Simulation summary

DFT-HSE06 run on monoclinic HfO2 (P21/c), Sc on Hf's site next to a vacancy of O, charge +2, spin 1/2, on the O site with 3 Hf at a mean 2.08 Å, about C1 symmetry, nucleus: Hf with 7 O at 2.03 to 2.23 Å, 2.19 Å from the atom with the most spin (remark: the isotropic part lacks core polarization) finished: isotropic component of the ¹⁷⁷Hf hyperfine tensor = -12.5 MHz, ¹⁷⁷Hf anisotropic hyperfine parameter b (A∥ = a + 2b) = -0.36 MHz
r2SCAN on HSE06 geometries run on ordered Hf0.5Zr0.5O2 (Pc), substitutional manganese on the hafnium site, polar orthorhombic phase, Hf and Zr in alternate (001) planes, charge 0, spin 3/2, about C1 symmetry, nucleus: Hf with 7 O at 2.02 to 2.37 Å, 3.43 Å from the atom with the most spin (remark: hardly checked against measurements for such a metal; the isotropic part lacks core polarization) finished: isotropic component of the ¹⁷⁷Hf hyperfine tensor = 1.96 MHz, ¹⁷⁷Hf anisotropic hyperfine parameter b (A∥ = a + 2b) = 0.23 MHz
r2SCAN on HSE06 geometries run on hafnon (hafnium(IV) silicate), defect pair of a silicon-on-hafnium antisite defect and a silicon-on-hafnium antisite defect, charge +1, spin 1/2, about C1 symmetry, nucleus: Hf with 8 O at 2.11 to 2.28 Å, 4.55 Å from the atom with the most spin (remark: the isotropic part lacks core polarization) finished: isotropic component of the ¹⁷⁷Hf hyperfine tensor = -1.24 MHz, ¹⁷⁷Hf anisotropic hyperfine parameter b (A∥ = a + 2b) = 0.07 MHz